Computed values

With LAK on r²SCAN geometries, we obtain for an In atom (neighbours O at 2.07, 2.11 and 2.12 Å; nearest metal Ga at 2.96 Å; 1.72 Å from the defect) with the most spin in its sphere at an O vacancy with one H 4.1 Å away (charge 0; as H on metal; the missing O was bonded to 1 In and 2 Ga; the metals nearest to the vacant site are In at 1.7 Å, Ga at 2.3 Å, Zn at 2.3 Å, Zn at 3.8 Å and Ga at 3.8 Å) in a-InGaZnO$_{4}$ at a low density of 4.75 g/cm³ (remark: not checked against measurements; a learned potential made the glass; the isotropic part lacks core polarization; this form is never the stable one in HSE06) an A$_{iso}$(¹¹⁵In) of 5448 MHz, a ¹¹⁵In A-tensor principal value (smallest by absolute value) of 5345 MHz, a principal value of A(¹¹⁵In) with the second-largest magnitude of 5349 MHz and a largest-magnitude principal value of the ¹¹⁵In hyperfine tensor of 5650 MHz.